DFT results

We ran r2SCAN on magnesium titanium tantalum nitride (MgTiTa2N4) in Pmma and found that its V/N is 10.0 Å3/atom.

When Nb4Si3 in Pnma is calculated with r2SCAN, the ΔH_f is -0.66 eV atom⁻¹.

When tungsten nickel phosphide (WNi3P5) in Pm is calculated with r2SCAN+rVV10, the ΔH_f is -0.46 eV atom⁻¹.

We ran r2SCAN on the La-Ni compound La2Ni17 in P6/mmm and found that its V/N is 12.8 Å3/atom.

When dry ice (carbon dioxide) is calculated with diffusion Monte Carlo on cohesion (with LDA's fixed nodes), the DMC atomization energy per atom is 5.74 eV atom⁻¹.

We ran r2SCAN+rVV10 on rhodium selenide (Rh2Se3) in R-3c (no spin) and found that its V/N is 18.8 Å3/atom.

When YMgRh2IrZn in P3m1 is calculated with r2SCAN, the shear modulus of elasticity is 53 GPa and the E-modulus is 142 GPa.

We ran r2SCAN on barium magnesium iridium oxide (Ba2MgIrO6) in R-3m and found that its ρ is 7.10 g/cm3, its formation energy with respect to competing phases is 30 meV atom⁻¹ and its cohesive energy per atom is 5.28 eV atom⁻¹.

When the W-Bi compound WBi in P4/nmm is calculated with r2SCAN+rVV10, the net spin moment is 0.00 μ_B/atom.

When Tc4Os3Al in P4/mmm is calculated with r2SCAN, the V/N is 14.1 Å3/atom.

When AuGeSe3 in Pbcn is calculated with r2SCAN+rVV10, the ΔH_f is -0.15 eV atom⁻¹.

We ran HSE06 on uzonite (tetraarsenic pentasulfide) and found that its calculated bandgap is 2.52 eV.

We ran r2SCAN on titanium nickel nitride (Ti3NiN) in Cmcm and found that its ρ is 5.67 g/cm3, its cohesive energy per atom is 5.76 eV atom⁻¹ and its electronic DOS g(E_F) is 0.566 per eV per atom.

We ran r2SCAN+U on Na2FeAlMo2O10 in P1 and found that its spin-spiral energy gain over the lowest collinear state is 0.0 meV per magnetic atom, its fraction of the spin-twist energy cost canceled by competing exchange interactions is 30 %, its departure from collinearity between the closest mutually rotated neighbouring moments in the spiral is 0.00 ° and its twist rate of the spin spiral is 0 ° per nm.

When palladium zirconium fluoride (PdZrF8) in Pc is calculated with r2SCAN+rVV10, the calculated direct band gap is 1.52 eV.

When magnesium arsenide (Mg6As) in Pmm2 is calculated with r2SCAN, the net spin moment is 0.00 μ_B/atom.

When cesium rubidium iodide (Cs2RbI2) in Cmcm is calculated with rev-vdW-DF2, the ΔH_f is -1.24 eV atom⁻¹.

When ZnCO3·5H2O in P21/c is calculated with r2SCAN+rVV10, the shear modulus of elasticity is 12 GPa and the E-modulus is 33 GPa.

When the Sc-Ti-Mn compound ScTi3Mn8 in R3m (double counting: fixed, bands: r2scan, kelvin: 600) is calculated with r2SCAN+DMFT at 600 K with a fixed double counting, paramagnetic, the band gap of the paramagnetic state from DMFT is 0.0 eV and the maximum root-mean-square z component of the instantaneous local moment in DMFT is 2.28 Bohr magnetons.

We ran r2SCAN+U on Cu2FeSc2RhO7 in R3m and found that its calculated bandgap is 0.90 eV.

We ran r2SCAN on GeTaO4 in C2/c and found that its ΔH_f is -2.43 eV atom⁻¹.

We ran r2SCAN+rVV10 on MgMn2Te3 in I-4m2 and found that its ρ is 4.51 g/cm3, its formation energy with respect to competing phases is 23 meV atom⁻¹ and its cohesive energy per atom is 3.41 eV atom⁻¹.

We ran r2SCAN on iron gallium germanide (Fe3Ga2Ge) in P6/mmm (remark: the magnetic order is undecided) and found that its net spin moment is 0.97 μ_B/atom.

We ran r2SCAN on nickel germanide (NiGe4) in R-3m and found that its V/N is 19.1 Å3/atom.